Computed values

Task: estimate the DFT (r2SCAN) result for a (210)-oriented BNi surface (No. 62) (slab: large).
Answer: nitrogen adsorption energy calculated with the r²SCAN functional -0.68 eV, oxygen adsorption energy calculated with the r²SCAN functional -0.60 eV and r²SCAN adsorption energy difference ΔE_N* − ΔE_O* -0.08 eV

Task: estimate the r²SCANh result for Bi₅Nb₂O₅₄Ta₁₅Ti₂ (No. 1).
Answer: D_calc 8.38 g cm⁻³ and formation energy with respect to competing phases 41 meV/atom

Task: estimate the DFT (r2SCAN) result for Sr2Ag7Se6 (P-31m).
Answer: incompressibility 54 GPa

Task: estimate the hybrid DFT (HSE06) result for B₆O₁₃Zn₄ (No. 217).
Answer: calculated E_gap 5.48 eV
As measured, it has a band gap of 5.8 eV.